Computed values

| Compound | Space group | Case | Functional | Atomic volume [Å³/atom] |
|---|---|---|---|---|
| Nb2IrPt5 | I4/mmm | -2% uniaxial strain along [100] | r2SCAN+SOC | 15.4 |
| Cd3 Hg2 S4 Te1 | Imm2, orthorhombic | -1.5% biaxial strain in the (100) plane | DFT-PBEsol | 26.3 |
| ordered SiTe₁.₅S₀.₅ | Cm, monoclinic | - | DFT (LDA) | 30.8 |
| TiCu4Al | Cmmm | - | r2SCAN+SOC | 12.7 |